Computed values

rev-vdW-DF2 gives AlH(iPr-amd) adsorbed on Al-terminated NiAl(100) (iPr-amd: N,N'-diisopropylacetamidinate) a longest C-N bond length within the adsorbate of 1.57 Å and a Al-H bond length within the adsorbate of 1.60 Å.

rev-vdW-DF2 predicts that Ti(CH3NCH2)(N(CH3)2) adsorbate on the Si/Ti-terminated (0001) surface of Ti5Si3 (remark: the program warned about an electronic state) has a longest C-N bond length within the adsorbate of 1.48 Å.

rev-vdW-DF2 gives Al(iPr-amd)(CH3) adsorbed on Al/Cu-terminated θ-CuAl2(101) (iPr-amd: N,N'-diisopropylacetamidinate) a longest C-N bond length within the adsorbate of 1.51 Å.